Calculated properties

- Hf2TiCo3Ge2Si (Pm): DFT-PBEsol calculated band-gap energy 0.00 eV
- CdMg3O8Zn4 (P3m1): MACE-MPA-0 (machine-learned potential) Hill-averaged shear modulus GH 36.11 GPa, aggregate Young's modulus Y (VRH) 97.98 GPa, C11 167.0 GPa, C12 94.79 GPa, C13 83.80 GPa, C33 165.6 GPa